Within r2SCAN, Cl substituting for O in LiNbO3-type LiTaO<sub>3</sub> is found to have a d<sub>min</sub>(Cl–Li), q = +1 of 2.20 Å, an off-centre displacement of the Cl atom at charge +1 of 0.35 Å, a d<sub>min</sub>(Cl–Li), q = 0 of 2.19 Å and an off-centre displacement of the Cl atom at charge 0 of 0.37 Å.